inverse Heusler Mn2CoSi
functional: r2SCAN meta-GGA
density: 7.30 g/cm^3
cohesive energy of the solid: 4.28 eV atom⁻¹
DOS at EF: 0.456 per eV per atom

orthorhombic Mo3CrC3 (space group Pmn21)
functional: r2SCAN meta-GGA
density: 8.34 g/cm^3
E_hull (compound itself excluded from the hull): 89 meV/atom
cohesive energy of the solid: 6.22 eV atom⁻¹
DOS at EF: 0.39 per eV per atom

rhombohedral CPN3 (space group R-3c)
functional: r2SCAN+rVV10
density: 4.09 g/cm^3
E_hull (compound itself excluded from the hull): 341 meV/atom
cohesive energy of the solid: 5.05 eV atom⁻¹

W3Ge2 (space group P21/m), no spin
functional: r2SCAN meta-GGA
density: 12.53 g/cm^3
cohesive energy of the solid: 6.17 eV atom⁻¹
DOS at EF: 0.328 per eV per atom

orthorhombic CuInO3 (space group Pnma)
functional: r2SCAN+U
density: 7.28 g/cm^3
E_hull (compound itself excluded from the hull): 110 meV/atom

trigonal Ti3C (space group P-3m1)
functional: r2SCAN meta-GGA
density: 4.46 g/cm^3
cohesive energy of the solid: 5.92 eV atom⁻¹
DOS at EF: 0.546 per eV per atom

monoclinic ScTaS4 (space group P2/c), NSP calculation
functional: r2SCAN+rVV10
density: 4.60 g/cm^3
cohesive energy of the solid: 5.69 eV atom⁻¹

La4O5 (space group P-3m1)
functional: r2SCAN meta-GGA
density: 6.39 g/cm^3
E_hull (compound itself excluded from the hull): 10 meV/atom
cohesive energy of the solid: 6.72 eV atom⁻¹
DOS at EF: 0.06 per eV per atom